hexagonal close-packed osmium (10$\bar{1}$0), 14.2 Å thick film | GGA-PBE | density of states within about 0.2 eV of the Fermi level: 0.955 states/eV per atom
tetragonal In1 Lu2 Pd2 (100) (space group P4/mbm), 3.8 Å thick film | GGA-PBEsol (remark: doubtful: the k-mesh, or the interpolation on it, may be too coarse) | density of states within about 0.2 eV of the Fermi level: 0.808 states/eV per atom
rhombohedral nickel monoaluminide (NiAl) (space group R$\bar{3}$m), (10$\bar{1}$0) face, 8.7 Å thick film | r2SCAN+rVV10 | density of states within about 0.2 eV of the Fermi level: 0.561 states/eV per atom
tetragonal C1 N3 Ti4 (space group P4/mmm) | GGA-PBEsol | density of states within about 0.2 eV of the Fermi level: 0.382 states/eV per atom | shear modulus (Hill average): 207.5 GPa | Young's modulus (Hill average): 502.9 GPa | elastic constant C11: 554.1 GPa | elastic constant C12: 197.2 GPa | elastic constant C13: 123.2 GPa